At the r²SCAN level, a Si-on-C antisite defect adjacent to C-site F in 4H-SiC (4H, q = +1, C site (4 × Si at 1.89 Å)) (remark: such values missed their lab check; the frozen core may make Si's shifts 10 to 20% too large) shows a Si 2p E_B(defective) − E_B(pristine) in the initial-state picture for an atom 1.5 Å from the defect centre of -2.06 eV, a Si 2p E_B(defective) − E_B(pristine) in the initial-state picture for an atom 1.9 Å from the defect centre of -0.22 eV, a mean initial-state Si 2p binding energy shift of 2 atoms at 2.4 Å from the defect centre, relative to the pristine crystal of 1.50 eV, a mean initial-state Si 2p binding energy shift of 2 atoms at 2.5 Å from the defect centre, relative to the pristine crystal of -0.15 eV, a Si 2p E_B(defective) − E_B(pristine) in the initial-state picture for an atom 2.9 Å from the defect centre of 0.51 eV and a Si 2p E_B(defective) − E_B(pristine) in the initial-state picture for an atom 3.3 Å from the defect centre of 0.40 eV.